DFT results

CaMgSbI (R-3m, no. 166), 2D sheet, 2L / r2SCAN+D3(BJ) / calculated band gap 1.9 eV
Zr₂AlN (C2/m, no. 12) / r²SCAN / bulk modulus 146 GPa
V2GaC (R3m) / MACE-MPA-0 (machine-learned potential) / elastic constant C44 87.77 GPa / Poisson's ratio (Hill average) 0.281 / longitudinal speed of sound in a polycrystal 6.577 km/s / transverse speed of sound in a polycrystal 3.627 km/s / elastic Debye temperature 525.5 K
Ti5Nb3C2N6 (Pm), Hf substituting for Nb (next to 1 C and 5 N), 1 in 6 / HSE12s / density of states within about 0.4 eV of the Fermi level 0.306 states/eV per atom
MnTe₂ (P-3m1, no. 164), 2D sheet, layer count 1 / r2SCAN+rVV10 / work function 4.9 eV
BaTiO₃ (C2/c, no. 15), (010) surface, thickness t = 10.8 Å / r²SCAN / calculated band gap 4.3 eV [experimental value: bulk BaTiO3 (tetragonal, P4mm): band gap = 3.2 eV (approximate)]
Rb₂MnF₅ (P4/mmm, no. 123) / HSE06 (remark: not the ground state) / shear modulus (Hill average) 11.23 GPa / Young's modulus (Hill average) 28.84 GPa / elastic constant C11 37.90 GPa / elastic constant C12 4.77 GPa / elastic constant C13 12.61 GPa / elastic constant C33 81.33 GPa
BaCaPt₂Ga₂ (P-3m1, no. 164), (11-20) surface, thickness t = 8.8 Å / r²SCAN / work function 3.0 eV
Sr₅O₄ (I4/m, no. 87) / r²SCAN / lattice constant a 8.327 Å / lattice constant c 5.234 Å
Mg2LaPd2 (I4/mmm), (100) surface, 4.1 Å film / optB88-vdW (remark: doubtful: it includes the strain energy of another functional's geometry) / surface energy 1.1 J/m2
Ba2IrO4 (I4/mmm), F substituting for O (next to 1 Ir), 1 in 20 / SevenNet-l3i5 (machine-learned potential) / substitution energy -1.6 eV
A15 Nb₃Ge, Pt atom occupying a Ge lattice site (Pt_Ge), site fraction 1/8 / revTPSS (remark: doubtful: it includes the strain energy of another functional's geometry) / substitution energy -0.2 eV